Computed values

HSE06 run on baddeleyite-type HfO₂, C_O–Y_Hf pair, charge 0, spin 1/2, on the O site with 3 Hf at a mean 2.08 Å, about C1 symmetry, nucleus: Hf with 7 O at 2.05 to 2.22 Å, 3.09 Å from the atom with the most spin (remark: the isotropic part lacks core polarization) finished: A_iso(¹⁷⁷Hf) = 12.1 MHz, ¹⁷⁷Hf dipolar HFC A_dip (A∥ = A_iso + 2A_dip) = 0.83 MHz